DFT results

compound, system, theory, "shortest B–O separation, defect charge +3 [Å]"
anatase TiO2, interstitial B (B(i)), DD-RSH-CAM, 1.36